{"formula": "ZnInAsTe", "sg": "R3m", "xc": "r²SCAN+rVV10 and r²SCAN", "remark": "signs depend on the cell's orientation", "piezoelectric stress coefficient (e15) [C/m²]": 0.04, "piezoelectric stress coefficient (e22) [C/m²]": 0.04, "piezoelectric stress coefficient (e31) [C/m²]": -0.02, "piezoelectric stress coefficient (e33) [C/m²]": -0.09}
{"formula": "orthorhombic FeAsP", "sg": "Pmn2_1, no. 31", "xc": "DFT-r2SCAN", "remark": "signs depend on the cell's orientation", "piezoelectric stress coefficient (e15) [C/m²]": -0.19, "piezoelectric stress coefficient (e24) [C/m²]": -0.02, "piezoelectric stress coefficient (e31) [C/m²]": -0.16, "piezoelectric stress coefficient (e32) [C/m²]": -0.11, "piezoelectric stress coefficient (e33) [C/m²]": -0.04}
{"formula": "rhombohedral RbBrO3", "sg": "R3m, no. 160", "xc": "DFT-r2SCAN", "remark": "signs depend on the cell's orientation", "piezoelectric stress coefficient (e15) [C/m²]": -0.30, "piezoelectric stress coefficient (e22) [C/m²]": 0.09, "piezoelectric stress coefficient (e31) [C/m²]": -0.19, "piezoelectric stress coefficient (e33) [C/m²]": -0.60}
{"formula": "SrTeS3", "sg": "Pna21", "xc": "r²SCAN+rVV10 and r²SCAN", "remark": "signs depend on the cell's orientation", "piezoelectric stress coefficient (e15) [C/m²]": -0.20, "piezoelectric stress coefficient (e24) [C/m²]": -0.32, "piezoelectric stress coefficient (e31) [C/m²]": 0.09, "piezoelectric stress coefficient (e32) [C/m²]": -0.15, "piezoelectric stress coefficient (e33) [C/m²]": -0.53}
{"formula": "triclinic La3Y5O12", "sg": "P1, no. 1", "xc": "DFT-r2SCAN", "remark": "signs depend on the cell's orientation", "piezoelectric stress coefficient (e21) [C/m²]": 0.00, "piezoelectric stress coefficient (e22) [C/m²]": -0.03, "piezoelectric stress coefficient (e23) [C/m²]": 0.10, "piezoelectric stress coefficient (e24) [C/m²]": 0.02, "piezoelectric stress coefficient (e25) [C/m²]": 0.02, "piezoelectric stress coefficient (e26) [C/m²]": 0.06}
{"formula": "alpha-BeSO4", "xc": "DFT-r2SCAN", "remark": "signs depend on the cell's orientation", "piezoelectric stress coefficient (e14) [C/m²]": 0.03, "piezoelectric stress coefficient (e15) [C/m²]": 0.00, "piezoelectric stress coefficient (e31) [C/m²]": -0.09, "piezoelectric stress coefficient (e36) [C/m²]": 0.21}
{"formula": "triclinic NSe2", "sg": "P1, no. 1", "xc": "r²SCAN+rVV10 and r²SCAN", "remark": "signs depend on the cell's orientation", "piezoelectric stress coefficient (e21) [C/m²]": 0.02, "piezoelectric stress coefficient (e22) [C/m²]": 0.09, "piezoelectric stress coefficient (e23) [C/m²]": 0.01, "piezoelectric stress coefficient (e24) [C/m²]": 0.00, "piezoelectric stress coefficient (e25) [C/m²]": 0.01, "piezoelectric stress coefficient (e26) [C/m²]": 0.01}
{"formula": "monoclinic BaLa2Ge2S8", "sg": "Cc, no. 9", "xc": "r²SCAN+rVV10 and r²SCAN", "remark": "signs depend on the cell's orientation", "piezoelectric stress coefficient (e11) [C/m²]": 0.07, "piezoelectric stress coefficient (e12) [C/m²]": -0.04, "piezoelectric stress coefficient (e13) [C/m²]": -0.01, "piezoelectric stress coefficient (e15) [C/m²]": -0.13, "piezoelectric stress coefficient (e24) [C/m²]": 0.15, "piezoelectric stress coefficient (e26) [C/m²]": 0.08}
{"formula": "triclinic C5H8LiNO4", "sg": "P1, no. 1", "xc": "r²SCAN+rVV10 and r²SCAN", "remark": "signs depend on the cell's orientation", "piezoelectric stress coefficient (e11) [C/m²]": -0.03, "piezoelectric stress coefficient (e12) [C/m²]": 0.07, "piezoelectric stress coefficient (e13) [C/m²]": 0.05, "piezoelectric stress coefficient (e14) [C/m²]": 0.01, "piezoelectric stress coefficient (e15) [C/m²]": 0.05, "piezoelectric stress coefficient (e16) [C/m²]": -0.07}
{"formula": "trigonal La6MgGe2Se14", "sg": "P3, no. 143", "xc": "r²SCAN+rVV10 and r²SCAN", "remark": "signs depend on the cell's orientation", "piezoelectric stress coefficient (e11) [C/m²]": 0.01, "piezoelectric stress coefficient (e14) [C/m²]": 0.02, "piezoelectric stress coefficient (e15) [C/m²]": 0.20, "piezoelectric stress coefficient (e22) [C/m²]": -0.02, "piezoelectric stress coefficient (e31) [C/m²]": 0.45, "piezoelectric stress coefficient (e33) [C/m²]": -0.65}
{"formula": "Nb12WO33", "sg": "C2", "xc": "DFT-r2SCAN", "remark": "signs depend on the cell's orientation", "piezoelectric stress coefficient (e14) [C/m²]": -0.05, "piezoelectric stress coefficient (e16) [C/m²]": -0.07, "piezoelectric stress coefficient (e21) [C/m²]": 0.27, "piezoelectric stress coefficient (e22) [C/m²]": -1.50, "piezoelectric stress coefficient (e23) [C/m²]": 0.11, "piezoelectric stress coefficient (e25) [C/m²]": -0.14}
{"formula": "triclinic Ba4Ti11O26", "sg": "P1, no. 1", "xc": "DFT-r2SCAN", "remark": "signs depend on the cell's orientation", "piezoelectric stress coefficient (e11) [C/m²]": 0.40, "piezoelectric stress coefficient (e12) [C/m²]": 0.26, "piezoelectric stress coefficient (e13) [C/m²]": 0.17, "piezoelectric stress coefficient (e14) [C/m²]": -0.06, "piezoelectric stress coefficient (e15) [C/m²]": -0.03, "piezoelectric stress coefficient (e16) [C/m²]": -0.77}
{"formula": "monoclinic BaGaAlO4", "sg": "C2, no. 5", "xc": "DFT-r2SCAN", "remark": "signs depend on the cell's orientation", "piezoelectric stress coefficient (e34) [C/m²]": 0.14, "piezoelectric stress coefficient (e36) [C/m²]": 0.18}
{"formula": "tetragonal CuMn2InSe4", "sg": "I-42m, no. 121", "xc": "r²SCAN+rVV10 and HSE06", "remark": "signs depend on the cell's orientation", "piezoelectric stress coefficient (e14) [C/m²]": 0.10, "piezoelectric stress coefficient (e36) [C/m²]": 0.14}
{"formula": "rhombohedral HgAsP", "sg": "R3m, no. 160", "xc": "r²SCAN+rVV10 and r²SCAN", "remark": "signs depend on the cell's orientation", "piezoelectric stress coefficient (e15) [C/m²]": -0.01, "piezoelectric stress coefficient (e22) [C/m²]": 0.10, "piezoelectric stress coefficient (e31) [C/m²]": -0.02, "piezoelectric stress coefficient (e33) [C/m²]": 0.07}
{"formula": "monoclinic Cd3Te2Se", "sg": "Cc, no. 9", "xc": "r²SCAN+rVV10 and r²SCAN", "remark": "signs depend on the cell's orientation", "piezoelectric stress coefficient (e31) [C/m²]": 0.08, "piezoelectric stress coefficient (e32) [C/m²]": 0.07, "piezoelectric stress coefficient (e33) [C/m²]": -0.15, "piezoelectric stress coefficient (e35) [C/m²]": 0.00}
{"formula": "monoclinic Ag2Al2SeS3", "sg": "C2, no. 5", "xc": "DFT-r2SCAN", "remark": "signs depend on the cell's orientation", "piezoelectric stress coefficient (e14) [C/m²]": 0.00, "piezoelectric stress coefficient (e16) [C/m²]": 0.22, "piezoelectric stress coefficient (e21) [C/m²]": 0.29, "piezoelectric stress coefficient (e22) [C/m²]": 0.03, "piezoelectric stress coefficient (e23) [C/m²]": -0.27, "piezoelectric stress coefficient (e25) [C/m²]": -0.15}
{"formula": "FeW3(PO4)6", "sg": "P1", "xc": "r²SCAN+U and HSE06", "remark": "signs depend on the cell's orientation", "piezoelectric stress coefficient (e11) [C/m²]": 0.01, "piezoelectric stress coefficient (e12) [C/m²]": -0.09, "piezoelectric stress coefficient (e13) [C/m²]": -0.09, "piezoelectric stress coefficient (e14) [C/m²]": 0.01, "piezoelectric stress coefficient (e15) [C/m²]": 0.21, "piezoelectric stress coefficient (e16) [C/m²]": -0.11}
{"formula": "trigonal ZnS", "sg": "P3m1, no. 156", "xc": "DFT-r2SCAN", "remark": "signs depend on the cell's orientation", "piezoelectric stress coefficient (e15) [C/m²]": -0.09, "piezoelectric stress coefficient (e22) [C/m²]": 0.00, "piezoelectric stress coefficient (e31) [C/m²]": -0.11, "piezoelectric stress coefficient (e33) [C/m²]": 0.16}
{"formula": "monoclinic Li2ZnGeS4", "sg": "Pc, no. 7", "xc": "DFT-r2SCAN", "remark": "signs depend on the cell's orientation", "piezoelectric stress coefficient (e31) [C/m²]": -0.02, "piezoelectric stress coefficient (e32) [C/m²]": 0.03, "piezoelectric stress coefficient (e33) [C/m²]": 0.01, "piezoelectric stress coefficient (e35) [C/m²]": 0.09}
{"formula": "tetragonal MgP2", "sg": "P4_32_12, no. 96", "xc": "DFT-r2SCAN", "remark": "signs depend on the cell's orientation", "piezoelectric stress coefficient (e14) [C/m²]": 0.01}
{"formula": "tetragonal PtVO4", "sg": "I4_1md, no. 109", "xc": "r²SCAN and HSE06", "remark": "signs depend on the cell's orientation", "piezoelectric stress coefficient (e15) [C/m²]": 0.11, "piezoelectric stress coefficient (e31) [C/m²]": -0.32, "piezoelectric stress coefficient (e33) [C/m²]": 0.58}
{"formula": "monoclinic SbAsP2", "sg": "Cm, no. 8", "xc": "r²SCAN+rVV10 and r²SCAN", "remark": "signs depend on the cell's orientation", "piezoelectric stress coefficient (e11) [C/m²]": 0.29, "piezoelectric stress coefficient (e12) [C/m²]": -0.20, "piezoelectric stress coefficient (e13) [C/m²]": 0.01, "piezoelectric stress coefficient (e15) [C/m²]": 0.30, "piezoelectric stress coefficient (e24) [C/m²]": -0.21, "piezoelectric stress coefficient (e26) [C/m²]": 0.05}
{"formula": "orthorhombic Sr2ZnSb2", "sg": "Cmc2_1, no. 36", "xc": "r²SCAN+rVV10 and r²SCAN", "remark": "signs depend on the cell's orientation", "piezoelectric stress coefficient (e15) [C/m²]": -0.05, "piezoelectric stress coefficient (e24) [C/m²]": -0.26, "piezoelectric stress coefficient (e31) [C/m²]": -0.13, "piezoelectric stress coefficient (e32) [C/m²]": -0.55, "piezoelectric stress coefficient (e33) [C/m²]": 0.91}